1. O in-diffusion saddle point at the (101̄1)-oriented Ru surface, O areal density 1.5 nm⁻², path endpoints: lowest-energy subsurface sites ≤ 2.15 Å and 2.15–4.3 Å deep: rev-vdW-DF2 lower of the two O vibrational frequencies perpendicular to the path (host atoms fixed) 591 1/cm, O local vibrational mode (LVM) frequency, higher of two normal to the migration path, host frozen 709 1/cm
2. subsurface interstitial O under the Si/Ti-terminated C54-TiSi2(131) surface, axes a < b < c, the most weakly bound atom of an adsorbed layer of 9.5 O atoms/nm² (7 per cell), with the others left on the surface, most stable site up to 2.15 Å deep: rev-vdW-DF2 lowest of the three O normal-mode frequencies in a rigid host 326 1/cm, O local vibrational mode (LVM) frequency, middle of three, host frozen 521 1/cm, highest of the three vibrational frequencies of O (host atoms fixed) 597 1/cm
3. atomic oxygen adsorbed on the silicon-terminated (011) surface of PtSi, cell axes with b < a < c, 1.3 O/nm², most stable site: rev-vdW-DF2 (remark: metastable, as a structure with a displaced host atom lies lower) lowest of the three O normal-mode frequencies in a rigid host 116 1/cm, O local vibrational mode (LVM) frequency, middle of three, host frozen 128 1/cm, highest of the three vibrational frequencies of O (host atoms fixed) 871 1/cm
4. O* on Al/Ru-terminated RuAl(110), 4 O adatoms per cell (5.3 nm⁻²), the most weakly bound one in its preferred site while the rest remain adsorbed: rev-vdW-DF2 lowest of the three O normal-mode frequencies in a rigid host 271 1/cm, O local vibrational mode (LVM) frequency, middle of three, host frozen 478 1/cm, highest of the three vibrational frequencies of O (host atoms fixed) 524 1/cm
5. the transition state for diffusion of O into the Rh(111) surface, the most weakly bound atom of an adsorbed layer of 14.2 O atoms/nm² (8 per cell), with the others left on the surface, between its most stable site on the surface and that up to 2.15 Å deep: rev-vdW-DF2 (remark: the saddle leads to a state with a displaced host atom) lower of the two O vibrational frequencies perpendicular to the path (host atoms fixed) 340 1/cm, O local vibrational mode (LVM) frequency, higher of two normal to the migration path, host frozen 388 1/cm